Calculated properties

With TASK, we obtain for a Ga vacancy near the interface of amorphous Al2O3 on β-Ga2O3(-201) (interface 1, 2.3 Å deep in β-Ga₂O₃) (remark: one site in one model; a metastable level in HSE06; includes a wider rearrangement of the stack; the same calculation in HSE06 missed its lab check) an ε(+1/0) − E_VBM(β-Ga₂O₃) of 1.31 eV.

Calculations on an O vacancy complexed with NH near the a-SiO₂/β-Ga₂O₃(2̄01) heterointerface (interface 1, 1.0 Å deep in β-Ga₂O₃) with HSE (remark: one site in one model; the passivant doesn't stay bonded at the defect; includes a wider rearrangement of the stack; an unsure charge correction; this method missed its lab check) yield an ε(+6/0) − E_VBM(β-Ga₂O₃) of 1.61 eV.